Computed values

PBEsol with a finer k-mesh on r2SCAN+rVV10 geometries run on Pt(111)/Pca2_1-Hf0.5Zr0.5O2(111)/Pt(111) junction in short circuit, 6 cation planes thick, ordered alloy, fcc Pt strained to fit the film, abrupt single-domain model, polarization counted from cubic fluorite, polarized from bottom to top, with one O vacancy just under cation plane 2 from the bottom (by its place in the cubic fluorite), on a site that is fourfold in the bulk, one per 45 Å², neutral cell (remark: not checked against measurements; an electrode reconstructed; includes a local reversal of the film's polarization) finished: defect formation energy of the vacancy (chemical potential from O2 at 0 K, no correction applied) = 3.52 eV